Calculated properties

* sapphire (Al2O3), iridium interstitial, charge 0, spin 1/2, about C1 symmetry, nucleus: Al with 4 O at 1.76 to 2.01 Å and 1 Ir at 2.18 Å, 2.18 Å from the atom with the most spin: PBEsol on HSE06 geometries (remark: this charge is never the stable one; the isotropic part lacks core polarization) ²⁷Al isotropic hyperfine coupling constant -38.0 MHz, ²⁷Al anisotropic hyperfine constant b (A∥ = a + 2b) -0.18 MHz
* 2H-AlN, substitutional cadmium on the aluminum site, charge 0, spin 1/2, about C3v symmetry, nucleus: Al with 4 N at 1.87 to 1.90 Å, 1.9 Å from the atom with the most spin, mean of 3 alike: DD-PBE0 on HSE06 geometries (remark: the isotropic part lacks core polarization) ²⁷Al isotropic hyperfine coupling constant -22.1 MHz, ²⁷Al anisotropic hyperfine constant b (A∥ = a + 2b) 0.75 MHz